{"formula": "Ge3 Si1", "sg": "P4̄m2", "case": "+2% uniaxial strain along [001]", "xc": "PET-OMat-S (machine-learned potential)", "remark": "without LO-TO splitting", "top optical phonon [cm-1]": 380}